* aqueous [VO(C6H6O7)(OH)(H2O)], distorted octahedral, singlet, ligand bound by 1 alcohol O and 2 carboxyl O, protonated at carboxyl O ×2; ligand, in any protonation state: citrate: B3LYP-D4/C-PCM with no outer waters oxygen–hydrogen bond length for the most positive hydrogen 0.973 angstrom, zero-point energy 454.2 kJ mol⁻¹, CN(V) 6
* [GeCl2(H2O)]⁰(aq), trigonal pyramidal, singlet: B3LYP-D4/C-PCM with no outer waters oxygen–hydrogen bond length for the most positive hydrogen 0.975 angstrom, zero-point energy 69.9 kJ mol⁻¹, CN(Ge) 3
* [Hg(C2H4NO2)(OH)(H2O)]⁰(aq), distorted seesaw, singlet, ligand bound by 1 amine N and 1 carboxyl O; ligand, in any protonation state: glycinate: B3LYP-D4/C-PCM with no outer waters oxygen–hydrogen bond length for the most positive hydrogen 0.970 angstrom, zero-point energy 276.6 kJ mol⁻¹, CN(Hg) 4
* aqueous [Sn(C3H2O4)2(H2O)2], octahedral, singlet, ligand bound by 4 carboxyl O; ligand, in any protonation state: malonate: B3LYP-D4/C-PCM with no outer waters oxygen–hydrogen bond length for the most positive hydrogen 0.976 angstrom, zero-point energy 420.7 kJ mol⁻¹, CN(Sn) 6
* [VF(OH)2(H2O)3]⁰(aq), octahedral, triplet: B3LYP-D4/C-PCM with no outer waters oxygen–hydrogen bond length for the most positive hydrogen 0.971 angstrom, zero-point energy 265.2 kJ mol⁻¹, CN(V) 6